crystal, symmetry, system, theory, remark, formation energy [eV]
HfTi3Mo4C8, P2/m, "neutral C vacancy (site 1 of 3), 32-atom cell, from the pure elements", MACE-MPA-0 (machine-learned potential), -, -0.72
ordered In0.5Ga0.5P, Cm, "neutral indium self-interstitial, 32-atom cell, from the pure elements", r²SCAN+SOC, -, 4.18
Pb3Zn2S2Te3, Cm, "neutral Te vacancy (site 2 of 3), 30-atom cell, from the pure elements", LDA, doubtful: it includes the strain energy of another functional's geometry, 1.83
WSSe, Pmma, "neutral vacant tungsten site (next to 4 S and 2 Se), 24-atom cell, from the pure elements", r²SCAN+rVV10, doubtful: it includes the strain energy of another functional's geometry, 5.84
CaPd2In7, I4/mmm, "neutral indium-on-palladium antisite defect, 30-atom cell, from the pure elements", SevenNet-0 (machine-learned potential), -, 1.52
MgLa2Y, C2/m, "neutral magnesium-on-yttrium antisite defect, 32-atom cell, from the pure elements", HSE06, doubtful: it includes the strain energy of another functional's geometry, 0.13
ordered In0.5Ga0.5P0.25Sb0.75, P3m1, "neutral indium-on-antimony antisite defect (site 3 of 3), 32-atom cell, from the pure elements", r²SCAN+rVV10, doubtful: it includes the strain energy of another functional's geometry, 1.15
Mg9In2Al, P4/mmm, "neutral aluminum self-interstitial, 48-atom cell, from the pure elements", PET-OMAD-S (machine-learned potential), -, 1.49
ordered Mg0.5Zn0.5Ga2O4, C2/m, "neutral vacant oxygen site (next to 3 Ga and 1 Zn), 28-atom cell, from the pure elements", r2SCAN, -, 5.09
ordered Ge0.75Si0.25O2, C2, "neutral silicon-on-germanium antisite defect (site 1 of 2), 24-atom cell, from the pure elements", MACE-MPA-0+D3(BJ) (machine-learned potential), -, -3.43
VWIr2, P4/mmm, "neutral vacant iridium site, 32-atom cell, from the pure elements", r²SCAN+SOC, -, 3.58
CrMnSb2O8, Cmmm, "neutral chromium-on-antimony antisite defect, 24-atom cell, from the pure elements", TM, not the ground state; doubtful: it includes the strain energy of another functional's geometry, -1.09
Cd2HgZn2S5, Cm, "neutral Zn vacancy (site 1 of 2), 30-atom cell, from the pure elements", PET-OMat-S (machine-learned potential), -, 3.99
W2MoVTe8, P3m1, "neutral vacant tellurium site (site 2 of 8), 36-atom cell, from the pure elements", r²SCAN+rVV10, -, 0.42
Pt2PdAl, Fmmm, "neutral vacant platinum site (12-fold site), 32-atom cell, from the pure elements", HSE06, doubtful: it includes the strain energy of another functional's geometry, 2.08
V6CrGe, Pm-3, "neutral Ge-on-Cr antisite, 32-atom cell, from the pure elements", r2SCAN, -, -1.99